Computed values

FeThI5Br [Cc]; r²SCAN+U; mass density 4.88 g/cc; energy above the lowest-energy combination of other phases 20 meV per atom
tetragonal Zr2Al [I4/mmm, No. 139]; DFT (PBE); mass density 5.57 g/cc; energy above the lowest-energy combination of other phases 92 meV per atom; cohesive energy of the solid 5.56 eV per atom; total density of states (TDOS) at EF 0.86 per eV per atom; vs experiment: Zr2Al (phase not stated): density 5.654 g/cm³ (X-ray density)